Computed values

compound  space group  case  functional  theoretical smallest direct gap [eV]
copper indium aluminum oxide Cu2InAlO4  P-3m1, #164  same cell size and shape as Cu2GaAlO4  GW (G₀W₀@PBE)  2.950